the reaction Cr(CO)5(OH2)⁺(g) → Cr(CO)4(OH2)⁺(g) + CO(g) was studied in ωB97M-V//ωB97X-D3(BJ) (remark: not checked against measurements; far from the other functionals; the double hybrid and the other functionals disagree; a ground state's spin is unsure), where its dissociation energy at 0 K equals 0.97 eV.

A vacancy–beryllium defect pair (VO–BeGa) in β-gallium(III) oxide (charge 0, spin 1/2, on the Ga site with 4 O at a mean 1.84 Å and the O site with 3 Ga at a mean 1.91 Å, about Cs symmetry, nucleus: Ga with 6 O at 1.93 to 2.12 Å, 3.08 Å from the atom with the most spin, mean of 2 alike) was studied in r2SCAN on HSE06 geometries (remark: this charge is never the stable one; the isotropic part lacks core polarization; in a test radical the isotropic part was over 25% off the all-electron value), where its isotropic ⁶⁹Ga hyperfine coupling a equals 54.5 MHz and its axial ⁶⁹Ga hyperfine coupling b (A∥ = a + 2b) equals 0.70 MHz.

An iridium-on-titanium substitution (IrTi) in antiferrodistortive STO (charge +2, spin 3/2, about C1 symmetry, nucleus: O with 1 Ir at 1.92 Å, 1 Ti at 2.06 Å and 2 Sr at 2.69 to 2.72 Å, 1.92 Å from the atom with the most spin) was studied in HSE06 (remark: some of the distortion may be the host's own), where its net p spin on the atom (in its PAW sphere) equals 0.138 electrons.

Within PBE0-D3(BJ)//ωB97X-D3(BJ), the gas-phase abstraction RhH(PF3)4 + H → Rh(PF3)4 + H2 (remark: the same calculation in ωB97M-V missed its lab check on activation energies) is found to have an activation enthalpy at 298 K (from separated reactants, doublet path) of -6.1 kJ/mol.

the hydrogen interstitial (H_i) in the vicinity of the Al2O3–4H-SiC(0001) interface (5.1 Å into the 4H-SiC from interface 2, the C face, (000-1), of 4H-SiC against Al2O3, bonded to 1 C + 1 Si at charge +1, bonded to 3 Si at charge -1) was studied in HISS (remark: one site in one model; a metastable level in HSE06; the same calculation in HSE06 missed its lab check), where its transition level above valence band of 4H-SiC (+1/0) equals 2.63 eV and its transition level above valence band of 4H-SiC (0/-1) equals 1.61 eV.

An H atom (neighbours Ga at 1.67 Å (which has 4 O), In at 2.12 Å (4 O); nearest O at 2.55 and 2.66 Å) at an O vacancy holding one H (charge 0; as H on metal; the missing O was bonded to 1 In and 2 Ga; nearest metals Ga at 1.7 Å, In at 2.2 Å, Ga at 2.8 Å, Ga at 2.8 Å and Ga at 3.3 Å) in a-In–Ga–Zn–O with cation ratio In:Ga:Zn = 1:3:2 was studied in LAK on r2SCAN geometries (remark: not checked against measurements; a learned potential made the glass; this form is never the stable one in HSE06), where its isotropic ¹H hyperfine coupling equals 7.8 MHz, its principal ¹H hyperfine value (smallest in size) equals 5.7 MHz, its principal ¹H hyperfine value (middle in size) equals 5.9 MHz and its principal ¹H hyperfine value (largest in size) equals 11.7 MHz.

Within LAK with a full core hole on r2SCAN geometries, an O atom (neighbours Ga at 1.88 Å (which has 5 O), Zn at 1.97 Å (4 O), Zn at 1.98 Å (3 O), Zn at 1.98 Å (3 O); 2.61 Å from the defect) at an O vacancy (charge 0; the missing O was bonded to 1 Ga and 2 Zn; nearest metals Ga at 1.5 Å, Zn at 1.5 Å, Zn at 2.1 Å, Ga at 3.2 Å and Zn at 3.4 Å) in a-GaZnO (Ga:Zn = 1:2) (1 eV broadening, energy scale calibrated to ZnO's measured peak) (remark: such values missed their lab check; a learned potential made the glass) is found to have an onset of the O K-edge absorption (where the cross-section reaches 0.25 Mb) of 532.33 eV, a centroid of the O K-edge absorption (over 528 to 548 eV) of 538.79 eV and a peak energy of the O K-edge absorption (the only peak) of 537.1 eV.

restructured a-Si3N4 with NH2 and NH groups after adsorption of 3.4 HF molecules per nm² (1.16 nm² cell) was studied in r2SCAN+rVV10 (remark: a rebuilt layer, which a real surface needn't reach; one patch of a glass that a learned potential made; the starting surface has a lower form), where its number of broken back bonds in the cell equals 8.

An O atom (bonded to 3 In and 1 Zn; 3.07 Å from the defect) at an O vacancy (charge 0; the missing O was bonded to 2 In and 1 Ga; nearest metals In at 1.5 Å, In at 1.8 Å, Ga at 2.2 Å, In at 3.6 Å and Ga at 3.7 Å) in a-In–Ga–Zn–O with cation ratio In:Ga:Zn = 3:2:1 was studied in LAK on r2SCAN geometries (remark: such values missed their lab check; a learned potential made the glass; the structure isn't a minimum in HSE06), where its quadrupole coupling C_Q of ¹⁷O equals -3.08 MHz.

A zinc–nitrogen defect pair (ZnCu–NO) in cubic Cu2O (copper(I) oxide) (Pn-3m) (in its lowest form at each charge) was studied in r²SCAN (remark: not checked against measurements), where its lowest principal value of the elastic dipole (positive if it expands the crystal) (charge 0) equals 0.8 eV, its middle principal value of the elastic dipole (positive if it expands the crystal) (charge 0) equals 0.8 eV and its highest principal value of the elastic dipole (positive if it expands the crystal) (charge 0) equals 1.4 eV.

A vacancy–scandium defect pair (VGa–ScGa) in wurtzite gallium nitride (P63mc) (charge 0, spin 3/2, about Cs symmetry, nucleus: Ga with 4 N at 1.93 to 1.95 Å, 1.93 Å from the atom with the most spin, mean of 2 alike) was studied in PBEsol on HSE06 geometries (remark: the isotropic part lacks core polarization), where its isotropic ⁶⁹Ga hyperfine coupling a equals -28.6 MHz and its axial ⁶⁹Ga hyperfine coupling b (A∥ = a + 2b) equals 0.05 MHz.

A beryllium-on-lanthanum substitution (BeLa) in rhombohedral LAO (R-3c) was studied in HSE06, where its distance from the Be atom to its nearest neighbour, O (charge +1) equals 1.65 Å, its displacement of the Be atom from the lattice site (charge +1) equals 1.21 Å, its distance from the Be atom to its nearest neighbour, O (charge -1) equals 1.55 Å and its displacement of the Be atom from the lattice site (charge -1) equals 1.38 Å.

Within r2SCAN+rVV10, polar orthorhombic (Pca21) Hf0.5Zr0.5O2 with Sr on 6.25% of the cation sites and Ta on 12.5% of the cation sites (stress-free, one quasi-random Hf13Zr13Ta4Sr2O64 cell, uniform polarization reversal with the polar and spacer layers swapping roles) (remark: another path to the same state is lower) is found to have a volume per cation site (at the transition state) of 35.95 Å³ and a calculated band gap (at the transition state) of 4.3 eV.

Within RPBE on rescaled r2SCAN geometries, the V_Os–I complex in cubic AlOs (Pm-3m) (I next to 8 Al and 6 Os, including the vacancy's formation, I taken from I2 gas, removed Os referred to the pure element) (remark: not checked against measurements) is found to have a solution energy (without zero-point energy) of 4.53 eV and a solution energy (with zero-point energy from r2SCAN) of 4.55 eV.

Within harmonic transition-state theory on optB88-vdW//rev-vdW-DF2, SiH3N(CH3)2* → N(CH3)2* + SiH3* on silicon-terminated tetragonal MoSi2(112) with 14.5 preadsorbed F/nm² (1.24 nm² cell) (remark: the same calculation in rev-vdW-DF2 missed its lab check on clean surfaces' barriers; the surface itself rearranges; the layer has a lower arrangement that the search missed; the barrier may be too high, as the path starts above the reactants' lowest state; the layer rearranges into a higher form than its reference, and a lower one may exist; may include a further rebuilding of the surface; may be too fast, as any rise to the separated fragments isn't counted) is found to have a log10 of the forward rate constant in s⁻¹ (200 °C) of -19.4, a log10 of the forward rate constant in s⁻¹ (300 °C) of -14.1 and a log10 of the forward rate constant in s⁻¹ (400 °C) of -10.3.

a shorted capacitor of wurtzite AlN (0001) on Pt(111) and under Ti-ended TiN(111) (8 cation planes thick, fcc Pt and rock-salt TiN strained to fit the film, abrupt single-domain model) was studied in TASK on r2SCAN+rVV10 geometries (remark: not checked against measurements; an electrode reconstructed), where its difference between the polarities in the two interfaces' mean electron barrier (polarized up minus down) equals 0.28 eV.